- hexagonal Zr₃Al₃C₅(0001)/rhombohedral Bi₂Te₂Se(0001) junction: r2SCAN+rVV10 (remark: this method failed a lab check: work of separation) W_sep 1.21 J/m²
- A15 Nb₃Te(110)/cubic TiNiSn(110) junction: r2SCAN+rVV10 (remark: this method failed a lab check: work of separation) W_sep 3.84 J/m²
- P4/mmm TiAlN2(001) [rock salt (100)] on P42/mnm GeO2(100): r2SCAN+rVV10 (remark: this method failed a lab check: work of separation) W_sep 2.33 J/m²
- orthorhombic Cu₃Sn(021)/trigonal Sb₂Te(0001) junction: r2SCAN+rVV10 W_sep 0.73 J/m², shortest interfacial contact distance 2.58 Å, contact potential difference 0.20 eV
- hexagonal NbSe₂(0001)/tetragonal CoSn₂(110) junction: r2SCAN+rVV10 W_sep 0.76 J/m², shortest interfacial contact distance 2.65 Å, contact potential difference 1.25 eV
- CuAu(101) bonded to SnO₂(110): r2SCAN+rVV10 (remark: this method failed a lab check: a work of adhesion's change between two substrates) W_sep 1.39 J/m², metal–substrate work of adhesion W_a (not exceeding 2σ_metal) 1.39 J/m², contact angle (CA) 91 deg
- cubic Fe(110)/hexagonal WS₂(0001) junction: r2SCAN+rVV10 (remark: this method failed a lab check: work of separation) W_sep 1.28 J/m²
- Na(110) bonded to N-terminated Ti₃AlN(001): r2SCAN+rVV10 W_sep 0.87 J/m², metal–substrate work of adhesion W_a (not exceeding 2σ_metal) 0.53 J/m², contact angle (CA) 0 deg, equilibrium interface separation d_eq 2.54 Å
- P6/mmm LaGa2(0001) on I-42d CuGaS2(110): r2SCAN+rVV10 (remark: this method failed a lab check: work of separation) W_sep 2.15 J/m²
- Heusler Co₂MnGe(111)/rhombohedral TlErS₂(0001) junction: r2SCAN+rVV10 (remark: this method failed a lab check: work of separation) W_sep 1.23 J/m²
- rhombohedral NiS(022̄1)/cubic SiC₂N₄(110) junction: r2SCAN+rVV10 (remark: this method failed a lab check: work of separation) W_sep 0.38 J/m²
- rhombohedral CuAlO₂(011̄2)/cubic TiCoSb(110) junction: r2SCAN+rVV10 W_sep 1.72 J/m², shortest interfacial contact distance 2.08 Å, interfacial dipole shift -0.41 eV